compound, system, method, remark, result
the head-to-tail 90° domain wall on (011) in polar orthorhombic (Pca21) ZrO2, "a twin that exchanges b and c, by the operation (a,c,b)", r2SCAN+rVV10, not checked against measurements, wall energy 273.2 mJ/m²; barrier for the whole wall to move one step (with oxygen staying in its cation tetrahedron) 7.0 mJ/m²; field that removes the barrier for the whole wall to move at 0 K (with oxygen staying in its cation tetrahedron) 0.59 MV/cm; change in polarization across the wall (with oxygen staying in its cation tetrahedron) 76.1 μC/cm²; expansion across the wall 10 pm
(100) 180° DW in polar Pca21-phase HfO2, "with the tetragonal pattern reversed and the polar layers in register, strained across the polar axis by 0% along a and +3% along b", PBEsol, not checked against measurements, wall energy 301.7 mJ/m²; barrier for the whole wall to move one step (with oxygen crossing the cation plane) 28.0 mJ/m²; change in polarization across the wall (with oxygen crossing the cation plane) 136.6 μC/cm²